Co (space group Fm-3m), free-standing 0.83 nm diameter [111] nanowire, 31 atoms per repeat by DFT (PBEsol) (remark: a lower magnetic state may have been missed) => largest atomic magnetic moment 1.85 μB, lowest atomic magnetic moment (negative if opposed to the largest) 1.61 μB, net sum of the atomic magnetic moments (per 31-atom cell) 53.89 μB
Ni (space group #225), suspended (100)-oriented film, 0.52 nm in thickness,, number of atomic layers N = 3 by DFT (PBEsol) => largest atomic magnetic moment 0.73 μB, lowest atomic magnetic moment (negative if opposed to the largest) 0.63 μB, net sum of the atomic magnetic moments (per 3-atom cell) 2.09 μB
OsSi (space group #221), free-standing [100] nanowire (d = 0.81 nm), 12 atoms per unit cell, composition Os6Si6 by DFT (r2SCAN) (remark: magnetic here, unlike the bulk, perhaps spuriously; functionals differ widely on its moments; its moments gain little, and may vanish with more k-points) => largest atomic magnetic moment 0.18 μB, lowest atomic magnetic moment (negative if opposed to the largest) -0.01 μB, net sum of the atomic magnetic moments (per 12-atom cell) 0.59 μB
Re (space group #194), suspended (0001)-oriented film, 0.22 nm in thickness,, 1 monolayer by PBEsol on rescaled r2SCAN geometries (remark: the relaxation wasn't fully converged) => largest atomic magnetic moment 0.65 μB, net sum of the atomic magnetic moments (per 1-atom cell) 0.65 μB
Si2Zr (space group #63), free-standing [100] nanowire (d = 0.59 nm), 6 atoms per unit cell, composition Zr2Si4 by RPBE on rescaled r2SCAN geometries => largest atomic magnetic moment 0.10 μB, lowest atomic magnetic moment (negative if opposed to the largest) 0.00 μB, net sum of the atomic magnetic moments (per 6-atom cell) 0.30 μB
NZr (space group #225), free-standing [111] nanowire (d = 0.62 nm), 20 atoms per unit cell, composition Zr10N10 by PBEsol on rescaled r2SCAN geometries => largest atomic magnetic moment 0.33 μB, lowest atomic magnetic moment (negative if opposed to the largest) -0.01 μB, net sum of the atomic magnetic moments (per 20-atom cell) 2.23 μB
Al3Zr (space group I4/mmm), free-standing 0.81 nm diameter [100] nanowire, D023 structure, 12 atoms per repeat, as Al9Zr3 by PBEsol on rescaled r2SCAN geometries (remark: functionals differ widely on its moments; its moments gain little, and may vanish with more k-points) => largest atomic magnetic moment 0.00 μB
NTi2 (space group #136), brittle cleavage parallel to the (001) crystallographic plane, anti-rutile-type structure, cut between atomic planes 1.51 Å apart, with Ti and N outermost on both sides by DFT (r2SCAN) (remark: r2SCAN probably overstates the clean faces' magnetism) => largest atomic magnetic moment (at a rigid opening of 1.05 Å) 0.13 μB, largest atomic magnetic moment (at a rigid opening of 1.4 Å) 0.24 μB, largest atomic magnetic moment (at a rigid opening of 1.9 Å) 0.38 μB, largest atomic magnetic moment (at a rigid opening of 2.6 Å) 0.55 μB, largest atomic magnetic moment (at a rigid opening of 3.6 Å) 0.58 μB, largest atomic magnetic moment (rigidly separated, far apart) 0.58 μB